Computed values

K2Fe6O11 (space group P1)
functional: r2SCAN
density: 3.69 g/cm³
E_coh: 4.76 eV/atom
total DOS at the Fermi energy: 0.19 per eV per atom

K2NaVO4 (space group C2/m)
functional: r2SCAN
heat of formation: -2.38 eV/atom